formula; space group; functional; remark; result
TaRh2Al; No. 139; SevenNet-l3i5 (machine-learned potential); -; "second-order elastic constant C44 93.86 GPa; Poisson's ratio (Voigt–Reuss–Hill average) 0.342; longitudinal sound velocity vl (polycrystalline) 5.298 km s⁻¹; shear sound speed (polycrystalline) 2.596 km s⁻¹; θD from elastic constants 351.6 K"
K2LaReN4; No. 82; PET-OMat-S (machine-learned potential); doubtful: it relaxed to a cell whose proportions differ from the given one's by over 8%; "second-order elastic constant C44 18.56 GPa; Poisson's ratio (Voigt–Reuss–Hill average) 0.350; longitudinal sound velocity vl (polycrystalline) 3.635 km s⁻¹; shear sound speed (polycrystalline) 1.746 km s⁻¹; θD from elastic constants 211.2 K"
WRuNi2; No. 119; PET-OMat-S (machine-learned potential); -; "second-order elastic constant C44 126.6 GPa; Poisson's ratio (Voigt–Reuss–Hill average) 0.321; longitudinal sound velocity vl (polycrystalline) 5.417 km s⁻¹; shear sound speed (polycrystalline) 2.784 km s⁻¹; θD from elastic constants 396.3 K"
FeCo7Pd4; No. 156; PET-OMat-S (machine-learned potential); -; "second-order elastic constant C44 48.84 GPa; Poisson's ratio (Voigt–Reuss–Hill average) 0.338"
CsKO8Br2; No. 166; PBEsol; -; "second-order elastic constant C44 5.62 GPa; highest Gamma-point phonon wavenumber of the calculated cell 862.4 1/cm; Poisson's ratio (Voigt–Reuss–Hill average) 0.346; longitudinal sound velocity vl (polycrystalline) 2.408 km s⁻¹; shear sound speed (polycrystalline) 1.168 km s⁻¹; θD from elastic constants 147.5 K"
Nb8Au; No. 139; PET-MAD-S 1.6 (machine-learned potential); -; "second-order elastic constant C44 37.53 GPa; Poisson's ratio (Voigt–Reuss–Hill average) 0.378; longitudinal sound velocity vl (polycrystalline) 4.465 km s⁻¹; shear sound speed (polycrystalline) 1.978 km s⁻¹; θD from elastic constants 253.1 K"
MnIr3; No. 194; SevenNet-0 (machine-learned potential); not the ground state; "second-order elastic constant C44 50.54 GPa; Poisson's ratio (Voigt–Reuss–Hill average) 0.378; longitudinal sound velocity vl (polycrystalline) 4.149 km s⁻¹; shear sound speed (polycrystalline) 1.839 km s⁻¹; θD from elastic constants 257.2 K"
TlAlSe2; No. 140; r2SCAN+rVV10; -; "second-order elastic constant C44 16.02 GPa; Poisson's ratio (Voigt–Reuss–Hill average) 0.280; longitudinal sound velocity vl (polycrystalline) 3.097 km s⁻¹; shear sound speed (polycrystalline) 1.712 km s⁻¹; θD from elastic constants 191.8 K"